Calculated properties

r2SCAN+rVV10 predicts that a gain peak (mostly the O-H stretch of OH bonded to Hf) in the infrared difference spectrum (after less before, reacting groups only, field normal to the surface, 20 cm-1 line width) of the step (O)2Hf(NEtMe)2* + H2O → (O)2Hf(NEtMe)(OH)* + HNEtMe (earlier: Hf(NEtMe)4 binds at O-H and loses NEtMe as HNEtMe, then the grafted group loses NEtMe as HNEtMe to another O-H) on a-SiO₂ with 4.1 surface OH sites per nm² (cell area 1.5 nm²) (remark: not checked against measurements; one small patch, and a learned potential made the glass; the product may have lower forms) has an IR intensity gain per cell, expressed as a single line of equal peak height of 110 km/mol.